DFT results

[r2SCAN] BaNi3Cu2 (space group #191): first-neighbor distance r(Ni–Cu) = 2.47 Å, first-neighbor distance r(Ba–Cu) = 3.01 Å
[r2SCAN] ScPd6Al (space group P4/mmm): first-neighbor distance r(Pd–Al) = 2.72 Å, shortest Pd–Pd distance = 2.72 Å, first-neighbor distance r(Sc–Pd) = 2.78 Å
[r2SCAN+rVV10] In2ZrCl5F (space group #107): first-neighbor distance r(Zr–F) = 1.95 Å, first-neighbor distance r(Zr–Cl) = 2.48 Å, first-neighbor distance r(In–Cl) = 3.27 Å
[r2SCAN] BaIn3Sn (space group Cmcm): first-neighbor distance r(In–Sn) = 2.85 Å, shortest In–In distance = 2.96 Å, first-neighbor distance r(Ba–In) = 3.84 Å
[r2SCAN] Ca2RhIr3Si4 (space group #115): first-neighbor distance r(Ir–Si) = 2.40 Å, first-neighbor distance r(Rh–Si) = 2.40 Å, first-neighbor distance r(Ca–Ir) = 3.14 Å
[r2SCAN] RbCoMnSe3 (space group P21/m): first-neighbor distance r(Co–Se) = 2.38 Å, first-neighbor distance r(Mn–Se) = 2.52 Å, first-neighbor distance r(Rb–Se) = 3.40 Å
[r2SCAN] Fe2Rh5Pt5 (space group #12): first-neighbor distance r(Fe–Rh) = 2.66 Å, first-neighbor distance r(Rh–Pt) = 2.66 Å, shortest Pt–Pt distance = 2.68 Å, shortest Rh–Rh distance = 2.68 Å
[r2SCAN] Ca3Ag3P (space group #63): shortest Ag–Ag distance = 2.81 Å, first-neighbor distance r(Ca–P) = 2.92 Å
[r2SCAN] Sc2Fe5GeB2 (space group #127): first-neighbor distance r(Fe–B) = 2.15 Å, first-neighbor distance r(Sc–B) = 2.47 Å, first-neighbor distance r(Fe–Ge) = 2.56 Å
[r2SCAN] LuCuSn (space group #186): first-neighbor distance r(Cu–Sn) = 2.67 Å, first-neighbor distance r(Lu–Cu) = 2.84 Å
[r2SCAN] Ta2W3Mo2 (space group #166): first-neighbor distance r(W–Mo) = 2.73 Å, first-neighbor distance r(Ta–Mo) = 2.74 Å
[r2SCAN+U] RbMnNpO6 (space group #149): first-neighbor distance r(Mn–O) = 1.90 Å, first-neighbor distance r(Np–O) = 2.01 Å, first-neighbor distance r(Rb–O) = 2.88 Å
[r2SCAN] Nb2VIr (space group #131): shortest Nb–Nb distance = 2.50 Å, shortest V–V distance = 2.51 Å, first-neighbor distance r(Nb–Ir) = 2.80 Å
[r2SCAN] MgRh3In3 (space group #166): first-neighbor distance r(Rh–In) = 2.73 Å, first-neighbor distance r(Mg–Rh) = 2.74 Å
[r2SCAN] Y3Rh2 (space group R-3): first-neighbor distance r(Y–Rh) = 2.81 Å
[r2SCAN] Pr2NdPmN4 (space group P2/m): first-neighbor distance r(Pm–N) = 2.57 Å, first-neighbor distance r(Nd–N) = 2.58 Å, first-neighbor distance r(Pr–N) = 2.60 Å
[r2SCAN+rVV10] Fr3TlAs2 (space group Ibam): first-neighbor distance r(Tl–As) = 2.82 Å, first-neighbor distance r(Fr–As) = 3.61 Å
[r2SCAN+rVV10] Sc2Te5O13 (space group #2): first-neighbor distance r(Te–O) = 1.88 Å, first-neighbor distance r(Sc–O) = 2.02 Å
[r2SCAN+rVV10] Rb3NdTm2Te6 (space group C2/m): first-neighbor distance r(Tm–Te) = 3.07 Å, first-neighbor distance r(Nd–Te) = 3.17 Å, first-neighbor distance r(Rb–Te) = 3.56 Å
[r2SCAN+rVV10] C2H6Cl3O2Ta (space group P-1): first-neighbor distance r(H–C) = 1.09 Å, first-neighbor distance r(C–O) = 1.41 Å, first-neighbor distance r(Ta–O) = 1.82 Å, first-neighbor distance r(Ta–Cl) = 2.33 Å
[r2SCAN] Ca2ZnSbN (space group #123): first-neighbor distance r(Zn–N) = 2.01 Å, first-neighbor distance r(Ca–N) = 2.50 Å, first-neighbor distance r(Ca–Sb) = 3.20 Å
[r2SCAN] SrPtAl2Si (space group I4mm): first-neighbor distance r(Pt–Al) = 2.50 Å, first-neighbor distance r(Pt–Si) = 2.51 Å, first-neighbor distance r(Sr–Si) = 3.17 Å
[r2SCAN+rVV10] Na3Tl2InI6 (space group #12): first-neighbor distance r(Na–I) = 3.22 Å, first-neighbor distance r(In–I) = 3.46 Å, first-neighbor distance r(Tl–I) = 3.47 Å
[r2SCAN+U+rVV10] CuCoBrCl3 (space group #1): first-neighbor distance r(Cu–Cl) = 2.24 Å, first-neighbor distance r(Co–Cl) = 2.28 Å, first-neighbor distance r(Cu–Br) = 2.39 Å